Simulation summary

Pt₅Sn₂ [P4/mmm], -1% uniaxial strain along [110] by DFT (PBEsol) -> density of states within about 0.2 eV of the Fermi level 0.199 states/eV per atom, energy relative to the unstrained cell 1.239 meV/atom, uniaxial stress, positive in tension -2.259 GPa
CdZnTe2 [Amm2] by r2SCAN+D3(BJ) -> density of states within about 0.2 eV of the Fermi level 0.232 states/eV per atom, mean Fermi velocity 5.521 10⁵ m/s
NdCu₂GeP [I4mm] by DFT (PBEsol) -> density of states within about 0.2 eV of the Fermi level 1.268 states/eV per atom, spin polarisation near the Fermi level 84.85 %, largest spin moment on one atom 3.264 μB
AgAu₄Sn [F4̄3m] by DFT (r2SCAN) -> density of states within about 0.2 eV of the Fermi level 0.521 states/eV per atom
MoCr₃Al₂C₂ [P3m1] by MS-PBEl -> density of states within about 0.2 eV of the Fermi level 0.625 states/eV per atom
TaNbWMo [F4̄3m], +2.25% uniaxial strain along [001], other dimensions held by HISS -> density of states within about 0.2 eV of the Fermi level 0.662 states/eV per atom, mean Fermi velocity 7.206 10⁵ m/s, energy relative to the unstrained cell 7.782 meV/atom, uniaxial stress, positive in tension 7.210 GPa
TiWNiSi₃ [Amm2] by DFT (PBEsol) -> density of states within about 0.2 eV of the Fermi level 0.509 states/eV per atom
Cu3Ga2 [P-3m1] by DFT (PBEsol) -> density of states within about 0.2 eV of the Fermi level 0.254 states/eV per atom
Mo₄AlRuN₂ [P6̄m2], -0.5% uniaxial strain along [11-20] by DFT (r2SCAN) -> density of states within about 0.2 eV of the Fermi level 0.616 states/eV per atom, energy relative to the unstrained cell 0.085 meV/atom, uniaxial stress, positive in tension -0.775 GPa
WRu₃CoSi₅ [P4mm], +1.2% biaxial strain in the (001) plane by HSE12s -> density of states within about 0.2 eV of the Fermi level 0.395 states/eV per atom, energy relative to the unstrained cell 5.952 meV/atom, mean in-plane stress, positive in tension 6.271 GPa
Zr₂TaCu₃ [P4/mmm] by r2SCAN+rVV10 (remark: doubtful: the cells may be in different spin or electronic states, so their differences needn't come from the stated change) -> density of states within about 0.2 eV of the Fermi level 1.007 states/eV per atom
AgZnBi [C2/m] by DFT-LDA -> density of states within about 0.2 eV of the Fermi level 0.263 states/eV per atom
CuInSn [F4̄3m], +2% uniaxial strain along [100] by MVS -> density of states within about 0.2 eV of the Fermi level 0.327 states/eV per atom, mean Fermi velocity 11.48 10⁵ m/s
Al4N2AsSb [Pmm2], +2% biaxial strain in the (100) plane by r2SCAN+SOC -> density of states within about 0.2 eV of the Fermi level 0.180 states/eV per atom
Ba₂Cu₂PAs [P6̄m2], +3% biaxial strain in the (10-10) plane by WC+SOC -> density of states within about 0.2 eV of the Fermi level 0.183 states/eV per atom
V2ReS6 [Cm] by HSE06+D3(BJ) -> density of states within about 0.2 eV of the Fermi level 0.305 states/eV per atom
BaRh₂Sn [P6₃/mmc], -1% biaxial strain in the (10-10) plane by DFT (PBEsol) -> density of states within about 0.2 eV of the Fermi level 0.659 states/eV per atom, energy relative to the unstrained cell 1.687 meV/atom, mean in-plane stress, positive in tension -1.202 GPa
PuGe₃ [Pm3̄m] by DFT (PBEsol) (remark: not the ground state) -> density of states within about 0.2 eV of the Fermi level 1.625 states/eV per atom, mean Fermi velocity 2.121 10⁵ m/s, spin polarisation near the Fermi level 61.50 %, largest spin moment on one atom 4.561 μB
Ru₃Pt₂NiAl₂ [P4/mmm] by hybrid DFT (HSE06) -> density of states within about 0.2 eV of the Fermi level 0.588 states/eV per atom
Zr₃PtNiCuAl₃ [P6̄] by mBEEF -> density of states within about 0.2 eV of the Fermi level 0.504 states/eV per atom
SbGa3N2P2 [P3m1] by WC -> density of states within about 0.2 eV of the Fermi level 0.208 states/eV per atom
L10 NiFe [P4/mmm], +6.75% shear strain between [001] and [110] by r2SCAN+SOC -> density of states within about 0.2 eV of the Fermi level 0.566 states/eV per atom, largest spin moment on one atom 2.856 μB, largest orbital moment on one atom, in size 0.041 μB; vs measured: unstrained Fe0.5Ni0.5 (alloy, Fm-3m): ordered moment = 2.54 μB (single crystal, for Fe, 300 K, disordered, neutron scattering)
Os₂Fe₄GaSn [Amm2] by DFT-LDA -> density of states within about 0.2 eV of the Fermi level 1.149 states/eV per atom, spin polarisation near the Fermi level -21.99 %, largest spin moment on one atom 2.033 μB
MnP-type NiSi [Pnma], +4.5% shear strain between [001] and [010] by DFT (r2SCAN) -> density of states within about 0.2 eV of the Fermi level 0.274 states/eV per atom, energy relative to the unstrained cell 8.975 meV/atom, shear stress 5.265 GPa